Relaxed structures from a DFT study of interstitial F at the Sb core of the 30° Shockley partial in GaSb (F-43m)

They can include metastable forms and reference structures, such as a clean host or a free molecule. Learned potentials proposed many of the starting structures, and made any amorphous part.

The defect in the dipole's cell (FGa288Sb288, charge -3), relaxed in r2SCAN:
577
Lattice="23.1983 -21.2788 1.0439 21.9976 21.2788 -0.9209 0 0 17.3492" pbc="T T T"
Sb 13.518 10.177 -0.386
Ga 31.074 11.07 -0.315
Sb 18.605 6.634 -0.19
Sb 26.129 6.624 -0.164
Ga 21.112 7.51 -0.157
Ga 28.622 7.507 -0.225
Sb 21.085 10.164 -0.172
Sb 28.592 10.157 -0.228
Ga 23.588 11.044 -0.169
Ga 16.04 11.054 -0.241
Sb 16.072 13.719 -0.218
Ga 26.087 14.586 -0.167
Sb 23.71 3.083 -0.072
Ga 18.67 3.98 -0.111
Ga 26.2 3.972 -0.105
Sb 23.59 13.697 -0.134
Ga 18.593 14.598 -0.142
Sb 26.116 17.232 -0.092
Sb 18.661 17.256 -0.052
Ga 21.182 18.153 -0.027
Sb 14.024 -0.482 0.148
Ga 16.463 0.448 0.059
Ga 23.828 0.43 0.053
Ga 14.032 -3.14 0.309
Ga 29.065 -3.096 0.258
Sb 34.23 -3.874 0.427
Ga 11.606 -6.819 0.496
Ga 34.211 -6.559 0.535
Sb 11.621 -4.209 0.503
Sb 9.076 -7.581 0.639
Ga 6.574 -3.069 0.72
Ga 36.773 -3.037 0.936
Ga 4.321 0.398 1.008
Sb 6.769 -0.471 1.131
Sb 44.592 -0.46 1.17
Ga 42.12 0.446 1.237
Sb 4.569 3.064 1.292
Sb 36.938 -0.388 1.403
Ga 7.116 3.937 1.366
Sb 7.19 6.613 1.488
Ga 37.314 4.058 1.616
Sb 37.353 6.697 1.654
Ga 9.722 7.498 1.694
Sb 34.83 3.222 1.819
Ga 32.36 7.568 1.795
Sb 32.34 10.206 1.824
Ga 12.257 11.101 1.756
Sb 10.38 -0.685 1.944
Sb 12.36 3.026 1.859
Sb 14.812 6.63 1.873
Sb 29.886 6.638 1.932
Sb 17.313 10.176 1.94
Ga 27.339 11.041 1.95
Ga 14.857 3.965 1.974
Ga 29.947 3.983 1.999
Sb 22.373 6.624 2.02
Ga 17.325 7.514 1.965
Ga 24.873 7.505 2.008
Sb 24.842 10.157 1.996
Ga 19.826 11.054 1.996
Sb 19.842 13.713 2.03
Sb 27.334 13.688 1.98
Ga 22.351 14.598 2.046
Sb 32.52 -0.433 2.117
Sb 19.943 3.09 2.08
Sb 27.464 3.089 2.064
Ga 22.442 3.97 2.086
Sb 22.406 17.254 2.134
Ga 24.913 18.156 2.106
Sb 25.132 -0.456 2.21
Ga 20.093 0.441 2.247
Ga 27.623 0.435 2.162
Ga 22.767 -17.273 2.337
Sb 17.606 -0.448 2.296
Ga 12.736 0.409 2.269
Sb 20.261 -18.168 2.373
Sb 22.835 -14.616 2.422
Ga 25.349 -13.733 2.433
Ga 22.832 -6.643 2.437
Sb 22.77 -3.99 2.368
Ga 17.747 -3.1 2.399
Ga 25.272 -3.108 2.371
Ga 17.849 -13.707 2.491
Sb 17.853 -11.059 2.517
Sb 25.371 -11.074 2.464
Ga 20.352 -10.178 2.468
Ga 27.888 -10.193 2.515
Sb 20.33 -7.525 2.454
Sb 27.88 -7.532 2.487
Ga 15.311 -6.656 2.538
Sb 15.267 -4.005 2.488
Sb 30.353 -3.977 2.468
Ga 32.862 -3.05 2.527
Ga 30.395 -6.637 2.57
Ga 10.315 -3.258 2.604
Sb 32.944 -11.099 2.679
Ga 12.846 -10.211 2.658
Sb 12.829 -7.57 2.692
Sb 35.479 -7.497 2.738
Ga 34.809 0.707 2.652
Ga 7.826 -6.7 2.826
Sb 7.814 -4.065 2.837
Ga 38.011 -6.649 2.984
Sb 38.069 -3.988 3.076
Ga 40.615 -3.124 3.171
Sb 3.053 -0.455 3.176
Ga 0.583 0.449 3.269
Sb 40.89 -0.469 3.393
Ga 38.425 0.397 3.498
Sb 8.476 3.189 3.569
Ga 8.758 0.573 3.678
Sb 38.537 3.088 3.727
Ga 36.11 7.565 3.842
Sb 11.025 6.616 3.895
Ga 11.032 3.941 3.957
Ga 33.624 4.173 3.98
Sb 33.589 6.78 3.975
Ga 13.534 7.529 4.016
Sb 13.53 10.201 3.953
Ga 31.092 11.061 4.019
Sb 31.208 3.094 4.149
Ga 28.633 7.521 4.108
Sb 28.598 10.17 4.107
Ga 16.048 11.074 4.097
Sb 16.067 13.739 4.125
Sb 16.149 3.089 4.186
Ga 18.659 3.97 4.231
Ga 26.203 3.97 4.23
Sb 18.598 6.628 4.151
Sb 26.141 6.625 4.171
Ga 21.106 7.509 4.182
Sb 21.088 10.167 4.165
Ga 23.593 11.052 4.169
Sb 23.606 13.709 4.201
Ga 18.588 14.605 4.203
Ga 26.109 14.6 4.166
Sb 26.164 17.257 4.241
Ga 31.276 0.412 4.297
Sb 23.715 3.086 4.262
Sb 18.644 17.261 4.3
Ga 21.162 18.154 4.316
Sb 21.393 -0.452 4.4
Sb 28.806 -0.455 4.384
Ga 16.28 0.441 4.438
Ga 23.878 0.435 4.373
Sb 23.999 -18.168 4.497
Ga 26.528 -17.277 4.5
Ga 21.507 -3.104 4.529
Ga 19.02 -17.273 4.561
Sb 19.084 -14.615 4.638
Sb 26.599 -14.617 4.602
Ga 21.586 -13.727 4.6
Sb 21.6 -11.07 4.632
Ga 24.108 -10.188 4.63
Sb 24.091 -7.532 4.614
Ga 26.601 -6.653 4.642
Ga 19.075 -6.643 4.625
Sb 19.016 -3.992 4.563
Sb 26.544 -3.998 4.562
Ga 29.049 -3.1 4.602
Sb 13.786 -0.474 4.554
Ga 29.125 -13.736 4.679
Sb 29.16 -11.069 4.695
Ga 16.605 -10.179 4.698
Sb 16.582 -7.532 4.69
Ga 14 -3.116 4.652
Sb 14.118 -11.082 4.79
Ga 31.685 -10.178 4.823
Sb 31.701 -7.5 4.762
Ga 11.541 -6.631 4.846
Sb 34.25 -3.876 4.76
Ga 34.221 -6.56 4.869
Sb 11.507 -3.964 4.855
F 10.148 0.381 4.92
Sb 9.072 -7.572 4.974
Ga 6.68 -3.145 5.077
Sb 6.87 -0.478 5.242
Ga 34.899 0.701 5.166
Ga 36.816 -3.079 5.252
Ga 4.392 0.469 5.303
Sb 44.515 -0.457 5.542
Ga 42.037 0.448 5.626
Sb 4.601 3.121 5.614
Sb 37.185 -0.458 5.684
Ga 7.144 4.013 5.723
Sb 7.191 6.669 5.821
Ga 37.343 4.064 5.912
Sb 37.364 6.701 5.986
Ga 9.732 7.511 6.028
Sb 34.874 3.2 6.068
Ga 12.259 11.108 6.096
Sb 12.323 3.04 6.203
Sb 14.804 6.625 6.216
Ga 32.352 7.578 6.179
Sb 32.339 10.212 6.182
Ga 14.836 3.956 6.323
Ga 29.937 3.987 6.297
Sb 29.88 6.641 6.271
Ga 17.32 7.511 6.305
Ga 24.876 7.504 6.339
Sb 17.313 10.173 6.274
Sb 24.842 10.157 6.332
Ga 27.339 11.038 6.289
Ga 19.827 11.051 6.333
Sb 27.327 13.686 6.324
Sb 32.744 -0.376 6.396
Sb 19.95 3.09 6.413
Sb 27.456 3.089 6.405
Ga 22.446 3.97 6.422
Sb 22.376 6.624 6.355
Sb 19.848 13.71 6.363
Ga 22.358 14.599 6.379
Ga 24.924 18.161 6.427
Ga 20.12 0.44 6.544
Ga 27.574 0.434 6.546
Sb 22.416 17.256 6.459
Sb 17.64 -0.454 6.567
Sb 25.097 -0.459 6.576
Sb 20.245 -18.166 6.715
Ga 22.755 -17.27 6.676
Sb 22.766 -3.992 6.711
Ga 17.749 -3.106 6.721
Ga 25.266 -3.111 6.712
Sb 22.829 -14.613 6.761
Ga 17.856 -13.704 6.822
Ga 25.344 -13.726 6.771
Sb 25.373 -11.067 6.801
Ga 20.354 -10.177 6.808
Sb 20.327 -7.524 6.797
Sb 27.89 -7.521 6.823
Ga 22.829 -6.645 6.778
Sb 15.269 -4.011 6.805
Sb 30.378 -3.955 6.798
Ga 32.892 -3.011 6.848
Ga 12.529 0.436 6.752
Sb 17.855 -11.056 6.857
Ga 27.891 -10.184 6.854
Ga 15.319 -6.66 6.863
Ga 30.409 -6.621 6.903
Sb 32.947 -11.089 7.02
Ga 12.847 -10.216 6.957
Sb 12.835 -7.577 6.953
Sb 35.475 -7.492 7.081
Ga 10.301 -3.225 7.139
Ga 7.82 -6.715 7.167
Sb 7.817 -4.078 7.248
Ga 38.004 -6.643 7.337
Sb 38.049 -3.98 7.444
Ga 40.59 -3.112 7.523
Sb 3.109 -0.447 7.463
Ga 7.868 0.453 7.536
Ga 0.633 0.453 7.556
Sb 10.255 -0.633 7.75
Sb 40.767 -0.448 7.788
Ga 38.281 0.487 7.936
Sb 8.378 3.066 7.891
Sb 38.509 3.145 8.079
Sb 10.982 6.575 8.237
Ga 36.109 7.57 8.176
Ga 10.963 3.884 8.298
Ga 33.641 4.01 8.29
Sb 33.626 6.667 8.299
Sb 13.518 10.182 8.29
Ga 13.503 7.502 8.354
Ga 28.623 7.506 8.449
Sb 28.592 10.157 8.445
Ga 16.041 11.056 8.433
Ga 31.074 11.07 8.358
Ga 31.406 0.482 8.542
Sb 16.17 3.085 8.517
Sb 31.175 3.124 8.475
Sb 18.606 6.635 8.487
Sb 26.129 6.624 8.511
Ga 21.113 7.511 8.519
Sb 21.087 10.167 8.504
Ga 23.591 11.048 8.507
Sb 16.072 13.722 8.457
Sb 23.593 13.703 8.542
Ga 18.594 14.6 8.533
Ga 26.092 14.59 8.507
Sb 23.71 3.082 8.602
Ga 18.669 3.979 8.564
Ga 26.2 3.971 8.569
Sb 26.117 17.244 8.586
Sb 18.661 17.257 8.622
Ga 21.182 18.154 8.647
Sb 28.914 -0.446 8.681
Ga 16.445 0.445 8.741
Ga 23.828 0.429 8.727
Sb 24.008 -18.164 8.825
Ga 26.532 -17.269 8.835
Sb 14 -0.478 8.818
Sb 21.34 -0.453 8.75
Ga 19.017 -17.268 8.907
Sb 26.603 -14.61 8.936
Ga 21.583 -13.726 8.94
Sb 24.099 -7.529 8.95
Sb 19 -3.99 8.902
Sb 26.555 -3.989 8.896
Ga 21.494 -3.105 8.867
Ga 29.066 -3.096 8.932
Sb 19.079 -14.611 8.979
Ga 29.126 -13.724 9.025
Sb 21.605 -11.069 8.97
Sb 29.158 -11.06 9.039
Ga 16.594 -10.184 9.036
Ga 24.113 -10.187 8.969
Sb 16.567 -7.534 9.031
Ga 19.061 -6.643 8.965
Ga 26.61 -6.646 8.977
Ga 14.032 -3.134 8.985
Sb 14.095 -11.061 9.127
Sb 31.695 -7.496 9.103
Sb 34.231 -3.871 9.102
Ga 31.684 -10.174 9.163
Ga 11.608 -6.814 9.171
Ga 34.213 -6.555 9.211
Sb 11.62 -4.203 9.178
Sb 9.079 -7.58 9.31
Ga 6.607 -3.134 9.444
Ga 36.773 -3.035 9.611
Sb 6.633 -0.466 9.664
Ga 4.2 0.473 9.718
Sb 44.593 -0.459 9.848
Ga 42.12 0.447 9.912
Sb 4.559 3.113 9.965
Ga 7.117 3.976 10.048
Sb 36.938 -0.386 10.076
Sb 7.18 6.641 10.158
Ga 37.315 4.059 10.29
Sb 37.354 6.697 10.327
Ga 9.717 7.5 10.37
Ga 12.256 11.101 10.432
Sb 12.36 3.03 10.522
Sb 34.83 3.223 10.494
Sb 14.807 6.629 10.547
Ga 32.361 7.566 10.468
Sb 32.342 10.203 10.496
Ga 14.858 3.967 10.648
Sb 29.887 6.637 10.607
Ga 17.323 7.513 10.64
Sb 17.311 10.174 10.615
Ga 27.34 11.038 10.624
Sb 10.35 -0.681 10.677
Sb 27.464 3.088 10.738
Ga 29.947 3.982 10.673
Sb 22.373 6.623 10.695
Ga 24.873 7.504 10.682
Sb 24.842 10.157 10.671
Ga 19.824 11.053 10.671
Sb 19.84 13.711 10.705
Sb 27.332 13.687 10.655
Ga 22.349 14.596 10.723
Sb 32.519 -0.432 10.792
Ga 27.624 0.434 10.836
Sb 19.944 3.089 10.753
Ga 22.442 3.969 10.76
Sb 22.4 17.252 10.81
Ga 24.906 18.149 10.786
Sb 25.133 -0.457 10.883
Ga 12.724 0.422 10.948
Ga 20.093 0.439 10.921
Sb 20.26 -18.167 11.047
Ga 22.765 -17.271 11.011
Sb 22.771 -3.991 11.042
Ga 25.273 -3.11 11.046
Sb 17.607 -0.451 10.967
Sb 22.834 -14.614 11.097
Ga 25.347 -13.731 11.112
Sb 25.371 -11.072 11.141
Ga 20.353 -10.179 11.142
Sb 20.331 -7.526 11.128
Ga 22.833 -6.645 11.111
Sb 30.354 -3.976 11.144
Ga 17.749 -3.103 11.072
Ga 17.85 -13.708 11.164
Sb 17.854 -11.06 11.191
Ga 27.885 -10.186 11.197
Sb 27.879 -7.527 11.165
Ga 15.314 -6.658 11.212
Ga 30.395 -6.635 11.247
Sb 15.269 -4.008 11.159
Ga 32.863 -3.048 11.202
Ga 12.849 -10.215 11.33
Ga 10.335 -3.26 11.293
Ga 34.809 0.709 11.326
Sb 32.943 -11.097 11.356
Sb 12.833 -7.575 11.363
Sb 35.479 -7.497 11.413
Ga 7.827 -6.716 11.499
Sb 7.84 -4.079 11.555
Ga 38.01 -6.65 11.659
Sb 38.068 -3.989 11.75
Ga 8.108 0.438 11.708
Ga 40.613 -3.124 11.845
Sb 3.034 -0.463 11.888
Ga 0.565 0.45 11.957
Sb 40.888 -0.468 12.067
Ga 38.423 0.398 12.172
Sb 8.423 3.061 12.204
Sb 38.537 3.089 12.402
Ga 36.111 7.564 12.516
Ga 10.992 3.872 12.621
Sb 10.993 6.566 12.568
Sb 33.59 6.78 12.65
Sb 13.517 10.179 12.627
Ga 33.625 4.173 12.655
Ga 13.509 7.498 12.69
Ga 31.094 11.053 12.692
Sb 31.208 3.094 12.824
Sb 18.596 6.626 12.825
Sb 26.141 6.624 12.845
Ga 28.633 7.52 12.782
Sb 21.086 10.164 12.84
Sb 28.598 10.168 12.781
Ga 23.591 11.049 12.844
Ga 16.036 11.061 12.772
Sb 16.06 13.729 12.799
Ga 26.107 14.593 12.843
Sb 16.15 3.086 12.858
Sb 23.715 3.085 12.936
Ga 18.662 3.968 12.905
Ga 26.204 3.969 12.904
Ga 21.105 7.507 12.857
Sb 23.603 13.705 12.877
Ga 18.582 14.599 12.878
Sb 26.156 17.248 12.92
Ga 23.881 0.434 13.047
Ga 31.276 0.413 12.972
Sb 18.637 17.256 12.973
Ga 21.154 18.151 12.993
Sb 21.397 -0.454 13.071
Sb 28.806 -0.454 13.059
Ga 16.289 0.441 13.109
Sb 23.991 -18.167 13.174
Ga 19.02 -17.272 13.237
Ga 26.517 -17.275 13.192
Sb 19.017 -3.994 13.236
Sb 26.543 -3.997 13.238
Ga 21.508 -3.106 13.203
Sb 13.794 -0.483 13.224
Sb 19.084 -14.615 13.314
Sb 26.596 -14.616 13.283
Ga 21.586 -13.728 13.277
Sb 21.6 -11.07 13.308
Ga 24.109 -10.189 13.308
Sb 24.091 -7.532 13.29
Ga 26.601 -6.652 13.32
Ga 19.077 -6.645 13.299
Ga 14.007 -3.127 13.328
Ga 29.049 -3.1 13.278
Ga 29.123 -13.737 13.363
Sb 29.159 -11.07 13.375
Ga 16.606 -10.18 13.372
Sb 16.583 -7.533 13.364
Sb 31.7 -7.502 13.438
Sb 34.25 -3.877 13.435
Sb 14.119 -11.083 13.464
Ga 31.684 -10.181 13.501
Ga 11.547 -6.649 13.52
Ga 34.22 -6.561 13.544
Sb 11.519 -3.985 13.537
Sb 9.074 -7.582 13.648
Ga 6.668 -3.15 13.772
Ga 34.899 0.701 13.84
Ga 36.816 -3.08 13.927
Sb 6.91 -0.491 13.911
Ga 4.412 0.432 14.004
Sb 44.502 -0.461 14.226
Ga 42.028 0.448 14.303
Sb 4.59 3.093 14.294
Sb 37.184 -0.458 14.358
Ga 7.135 3.957 14.379
Sb 7.193 6.627 14.485
Ga 37.342 4.064 14.587
Sb 34.874 3.2 14.743
Sb 37.363 6.702 14.662
Ga 9.725 7.49 14.703
Ga 12.255 11.098 14.77
Sb 12.323 3.018 14.878
Sb 14.796 6.616 14.89
Sb 29.879 6.642 14.946
Ga 32.353 7.577 14.854
Sb 17.308 10.168 14.948
Sb 32.339 10.211 14.858
Ga 14.839 3.948 14.995
Ga 29.937 3.988 14.972
Sb 22.376 6.623 15.029
Ga 17.314 7.506 14.979
Ga 24.875 7.502 15.013
Sb 24.841 10.154 15.006
Ga 19.822 11.047 15.007
Ga 27.337 11.034 14.963
Sb 19.844 13.705 15.037
Sb 27.326 13.68 15.001
Sb 32.744 -0.376 15.071
Sb 19.951 3.088 15.088
Sb 27.456 3.089 15.08
Ga 22.447 3.969 15.096
Ga 22.353 14.594 15.054
Sb 22.408 17.25 15.132
Ga 24.914 18.151 15.107
Sb 17.65 -0.457 15.236
Ga 20.127 0.439 15.215
Ga 27.574 0.435 15.221
Sb 25.097 -0.458 15.251
Sb 20.244 -18.167 15.392
Ga 22.755 -17.272 15.358
Sb 22.829 -14.614 15.439
Sb 22.766 -3.992 15.386
Ga 17.754 -3.109 15.397
Ga 25.266 -3.11 15.388
Ga 12.564 0.415 15.442
Ga 17.856 -13.704 15.497
Ga 25.344 -13.729 15.455
Sb 17.855 -11.056 15.532
Sb 25.373 -11.07 15.479
Ga 20.353 -10.177 15.484
Ga 27.891 -10.189 15.534
Sb 20.327 -7.524 15.473
Sb 27.89 -7.524 15.5
Ga 15.321 -6.664 15.538
Ga 22.828 -6.645 15.454
Sb 15.276 -4.015 15.481
Sb 30.378 -3.956 15.474
Ga 32.892 -3.012 15.522
Ga 12.849 -10.221 15.633
Sb 12.839 -7.584 15.63
Ga 30.408 -6.622 15.578
Sb 32.945 -11.106 15.693
Sb 35.473 -7.5 15.755
Ga 7.82 -6.726 15.84
Ga 10.297 -3.25 15.81
Sb 7.812 -4.097 15.928
Ga 38.001 -6.648 16.011
Sb 38.047 -3.984 16.118
Sb 3.106 -0.464 16.148
Ga 40.588 -3.115 16.198
Ga 0.638 0.448 16.23
Ga 7.838 0.42 16.259
Sb 10.258 -0.653 16.385
Sb 40.762 -0.45 16.465
Ga 38.278 0.487 16.612
Sb 8.386 3.038 16.557
Sb 38.508 3.145 16.754
Sb 10.984 6.562 16.911
Ga 36.108 7.57 16.853
Ga 10.966 3.868 16.979
Ga 33.64 4.011 16.965
Sb 33.625 6.668 16.975
Ga 13.501 7.497 17.03
Sb 31.174 3.125 17.15
Ga 31.406 0.482 17.217
Sb 16.172 3.085 17.191
Sb 21.34 -0.453 17.426
Sb 28.914 -0.445 17.356
Sb 24.011 -18.169 17.503
Ga 26.541 -17.288 17.525
Ga 21.495 -3.104 17.543
Ga 19.016 -17.268 17.583
Sb 26.607 -14.626 17.613
Ga 21.582 -13.726 17.616
Sb 21.604 -11.069 17.646
Ga 24.112 -10.186 17.645
Sb 24.099 -7.528 17.625
Ga 19.061 -6.642 17.641
Sb 19.001 -3.989 17.579
Sb 26.555 -3.988 17.571
Sb 19.079 -14.61 17.654
Ga 29.137 -13.755 17.699
Sb 29.162 -11.083 17.711
Ga 16.593 -10.183 17.712
Sb 16.566 -7.533 17.708
Ga 26.61 -6.646 17.652
Sb 14.094 -11.061 17.805
Ga 31.683 -10.182 17.834
Sb 31.694 -7.502 17.776
